At the r²SCAN+rVV10 level, C<sub>7</sub>H<sub>14</sub>Ag<sub>2</sub>N<sub>4</sub>S<sub>2</sub> (space group P-1) shows an electron effective mass at 16° from the b axis of 3.1 m_0 and an electron effective mass at 16° from the normal to the bc plane of 4.3 m_0.
At the r²SCAN+U level, SrNiF<sub>4</sub> (space group I4/mcm) shows an effective mass of electrons in the (001) plane of 4.1 m_0 and an electron effective mass along the c axis of 8.6 m_0.
At the r²SCAN+rVV10 level, Sb2AsS2 (space group C2/m) shows a m<sub>e</sub>* at 6° from a of 0.084 m_0, an effective mass of electrons along the crystallographic b axis of 0.87 m_0 and an electron mass 6° off the ab-plane normal of 1.1 m_0.
According to r²SCAN+rVV10, C<sub>13</sub>H<sub>12</sub>Br<sub>2</sub>N<sub>2</sub>Zn (space group P-1) has an electron effective mass at 17° from the b axis of 6.8 m_0 and a m<sub>e</sub>* (11° from [001]) of 7.8 m_0.